crystal & case & functional & remark & Fermi level, counted upwards from the conduction band minimum, at which the ion takes two electrons and parts into a neutral O vacancy and a distant ion (charge +1) [eV] \\
\hline
F on O's site in amorphous In-Ga oxide (In:Ga = 3:1) & mean over sites & DD-PBE0 & a learned potential made the glass; not checked against measurements; the sites that gave a value needn't be typical; some of the neutral vacancies are shallow in r2SCAN, and may ionise in a larger cell & 0.64 \\
F_O in low-density a-InGaZnO$_{4}$ (5.24 g/cm³) & parent site O, CN = 3: Zn (2.00 Å), In (2.04 Å), In (2.05 Å) & HSE & a learned potential made the glass; not checked against measurements; one site in one model & 0.34 \\
F on O's site in amorphous Ga-Zn oxide (Ga:Zn = 2:1) & at an O site originally bonded to Ga at 1.82 Å, Ga at 1.84 Å, Zn at 1.95 Å & DD-PBE0 & a learned potential made the glass; not checked against measurements; one site in one model; a lower form exists; includes a lasting rearrangement of the glass & -0.78 \\
substitutional chlorine impurity (Cl_O) in amorphous In-Ga-Zn-O of composition In:Ga:Zn = 3:2:1 & nearest neighbors of the original O atom: Ga (1.88 Å), Zn (1.98 Å), In (2.36 Å), In (2.58 Å) & r²SCAN & a learned potential made the glass; not checked against measurements; one site in one model & 1.20 \\
substitutional fluorine impurity (F_O) in amorphous In-Ga-Zn-O of composition In:Ga:Zn = 5:1:6 & O site, d(O–Zn) = 1.91, 1.93, 1.94, 1.98 Å in the pristine structure & HSE & a learned potential made the glass; not checked against measurements; one site in one model & 0.49 \\
F on O's site in amorphous In-Ga-Zn oxide (In:Ga:Zn = 3:1:1) & at an O site originally bonded to Zn at 2.00 Å, Zn at 2.06 Å, In at 2.12 Å, In at 2.21 Å & DD-PBE0 & a learned potential made the glass; not checked against measurements; one site in one model & 0.57 \\
O-site Cl in amorphous Ga-Zn mixed oxide ([Ga]:[Zn] = 1:5) & oxygen site, original nearest neighbors: Ga 1.82 Å, Zn 1.94 Å, Zn 2.07 Å, Zn 2.11 Å & HSE & a learned potential made the glass; not checked against measurements; one site in one model & -0.31 \\